DFT results

According to rev-vdW-DF2, Fe2Ge3 (P-4c2) has a μ_spin(Fe) of 0.00 μ_B.